Computed values

In3Sn2 (space group Immm) / r2SCAN meta-GGA / mean atomic volume: 26.9 Å^3/atom
MnTi4N5 (space group I4/m) / r2SCAN meta-GGA / electronic DOS at the Fermi energy: 0.37 per eV per atom
LaCu4Al (space group Cmmm) / r2SCAN meta-GGA / aluminum 3p occupation number per atom: 2.7 / occupied Al 3p band center relative to the Fermi level: -3.03 eV
VNi14Pt (space group P4/mmm) / r2SCAN meta-GGA / closest Ni–Ni contact distance: 2.45 angstrom / minimum nickel–platinum bond distance d_min: 2.50 angstrom / minimum vanadium–nickel bond distance d_min: 2.50 angstrom
Na4SnO4 (space group P-1) / r2SCAN meta-GGA / C24: 3.2 GPa / C25: 0.0 GPa / C26: 0.0 GPa / C34: 2.9 GPa / C35: -6.0 GPa / C36: 2.0 GPa
SnBiSb (space group P3m1) / r²SCAN+rVV10 / tin 5s occupation number per atom: 1.6 / occupied Sn 5s band center relative to the Fermi level: -6.99 eV / tin 5p occupation number per atom: 2.4 / occupied Sn 5p band center relative to the Fermi level: -3.22 eV / bismuth 6s occupation number per atom: 1.8 / occupied Bi 6s band center relative to the Fermi level: -10.95 eV
KSe2I4 (space group P1) / r²SCAN+rVV10 / mean atomic volume: 40.2 Å^3/atom
Fr2AgSbCl6 (space group Fm-3m) / r²SCAN+rVV10 shifted to the HSE06 gap / long-wavelength index of refraction: 2.09 / electronic dielectric constant: 4.35 / n(589 nm): 2.23 / direct absorption onset at α = 1 μm⁻¹: 3.27 eV / calculated absorption onset relative to the band gap: 1.09 eV / direct absorption onset at α = 10 μm⁻¹: 3.27 eV
Cs3AmSb2O6 (space group P-3m1) / r2SCAN meta-GGA / magnitude of the spin contribution to the americium magnetic moment in the presence of SOC: 5.27 μ_B / net spin magnetic moment including spin–orbit interaction: 5.82 μB per formula unit
Y2CuAl3 (space group Cm) / r2SCAN meta-GGA / magnetization: 0.052 T / spin polarization at EF: 35 %
BaRhAs2 (space group Cmcm) / r2SCAN meta-GGA / reflectivity (450 nm): 42 % / reflectivity (550 nm): 44 % / reflectivity (633 nm): 46 % / reflectivity (650 nm): 45 %
Pt4CuGa (space group C2/m) / r2SCAN meta-GGA / C46: 8.4 GPa